Calculated properties

1. Hf2ZrS3Se3 in P3m1, #156, external pressure of 0.5 GPa: LDA volume 21.7 Å³/atom
2. BaAuIn2Si in I4mm, #107: HSE06 volume 25.2 Å³/atom